Crystal; Case; Method; Remark; Result
thermal ALD of Mo on Mo(110) from MoO2(acac)2, then HI, then H2; doses: 10 Pa for 2 s then 100 Pa for 10 s then 100 Pa for 10 s, with 5 s purges, acac: acetylacetonate; a mean-field microkinetic model on optB88-vdW//rev-vdW-DF2 (worse than guessing on published processes); "this model missed its lab check; the model has no sink for the precursor's carbon, so any that stays limits growth; no growth of Mo, with solid C favoured; that may be false, as this functional puts deposition too far uphill"; "net Mo deposition per ALD cycle at 100 °C 0.00 atoms/nm²; net Mo deposition per ALD cycle at 200 °C 0.00 atoms/nm²; net Mo deposition per ALD cycle at 300 °C 0.00 atoms/nm²"
thermal-mode ALD of MoSi2, step 1 Mo(C6H6)2, step 2 Si3H8, on the Si-terminated tetragonal MoSi2(112) growth surface; doses: 10 Pa for 2 s then 100 Pa for 10 s, with 5 s purges; a mean-field microkinetic model on r2SCAN+rVV10//rev-vdW-DF2 (worse than guessing on published processes); "this model missed its lab check; the model has no sink for the precursor's carbon, so any that stays limits growth; saturation is unsure, as dense layers rebuild the surface; no growth of MoSi2, with solid SiC favoured; that may be false, as this functional puts deposition too far uphill; the lack of growth may be false, as a ligand can't leave in the model"; "net Mo deposition per ALD cycle at 100 °C 0.00 atoms/nm²; net Si deposition per ALD cycle at 100 °C 0.00 atoms/nm²"